Gd2O3 (gadolinium oxide), thin (0001)-oriented layer, approximately 12 Å thick, with Se on the outermost O sites by DFT (PBEsol) → ionization energy 6.27 eV